DFT results

BeZnCdTe3 (Cc)
functional: GGA-PBEsol
conduction-band effective mass: 0.12 m_0

MgLuCuP2 (P3m1)
functional: TASK
conduction-band effective mass: 0.39 m_0

GeN3Cl (P21/m)
functional: r²SCAN
remark: doubtful: it relaxed to a cell whose proportions differ from the given one's by over 8%
conduction-band effective mass: 1.69 m_0

LuCuO2 (P63/mmc)
functional: TM
conduction-band effective mass: 0.65 m_0

HgInI (F-43m)
functional: GGA-PBEsol
conduction-band effective mass: 0.28 m_0

RaPdO3 (P63mc)
functional: r²SCAN
conduction-band effective mass: 1.24 m_0

InGaAlAs3 (Imm2)
functional: LMBJ
conduction-band effective mass: 0.10 m_0

MgCd4Te5 (I-4m2)
functional: r²SCAN
conduction-band effective mass: 0.12 m_0

MgSc2HfO6 (R3)
functional: HSE
conduction-band effective mass: 1.83 m_0

PtCl3I (C2/m)
functional: rVV10
conduction-band effective mass: 0.51 m_0

SnSi5 (I-4m2)
functional: r²SCAN
conduction-band effective mass: 0.28 m_0

MgSn3O4 (Pmm2)
functional: rVV10
conduction-band effective mass: 0.46 m_0